First-principles data

1. AlCdSbTe (space group Pmm2, no. 25): r2SCAN+rVV10 bulk modulus K 48 GPa
2. Ca3Ir4Ge4 (space group I-43m): DFT (r2SCAN) atomic volume 20 A^3/atom
3. ordered Hf₀.₃₇₅Zr₀.₆₂₅N (space group R3̄m, no. 166): DFT (r2SCAN) density 9.63 g cm⁻³, formation energy with respect to competing phases 41 meV atom⁻¹, cohesive energy per atom 7.29 eV atom⁻¹, density of states at the Fermi level 0.30 per eV per atom
4. AuNb₄ (space group Fmmm, no. 69), (010) surface plane: DFT (r2SCAN) surface energy σ 2.1 J/m²
5. Ag₄F₄₈NbTa₇ (space group P1, no. 1): r2SCAN+D4 E_f -3.1 eV atom⁻¹
6. K2In7Bi (space group P-4m2): r2SCAN+rVV10 magnetization M 0.0 μB/atom
7. NbRhSi (space group Pnma, no. 62), (012) surface plane: r2SCAN+rVV10 surface energy σ 3.0 J/m²
8. AgRhY (space group Cmcm, no. 63), (110) surface plane: DFT (r2SCAN) surface energy σ 1.3 J/m²
9. BWO (Bi₂WO₆) (space group C2/m, no. 12): hybrid DFT (HSE06) calculated bandgap energy 3.2 eV
10. BaCoO₂ (space group Cmcm, no. 63), (010) surface plane: PET-MAD, on structures that it relaxed and DFT didn't (remark: on (010), next to Ba and O) E_a(H₂(g) dissociative adsorption, MLIP//MLIP) 0.89 eV, energy barrier for H₂(ads) dissociation from a machine learning force field (MLFF), with structures optimised by the same model 1.14 eV, energy of the H₂ dissociation transition state, optimised and evaluated with a machine-learned interatomic potential 0.89 eV
11. F₄SeTb₂ (space group R3̄m, no. 166): DFT (r2SCAN) density 7.78 g cm⁻³, formation energy with respect to competing phases 11 meV atom⁻¹
12. FeO₆Si₂Zn (space group C2/c, no. 15): r2SCAN+rVV10 density 4.14 g cm⁻³, formation energy with respect to competing phases 47 meV atom⁻¹, cohesive energy per atom 5.73 eV atom⁻¹
13. iron pyroborate (Fe₂B₂O₅) (space group P1̄, no. 2): DFT (r2SCAN) magnetization M 0.0 μB/atom
14. Zr5Se2S4 (space group C2/m), (010) surface: DFT (r2SCAN) work function φ 4.0 eV
15. Y2AlGe3 (space group Pnma), (101) surface: DFT (r2SCAN) surface energy σ 0.9 J/m²
16. C₂N₂Sc₅ (space group R3̄m, no. 166), (0001) surface plane: DFT (r2SCAN) surface energy σ 1.4 J/m²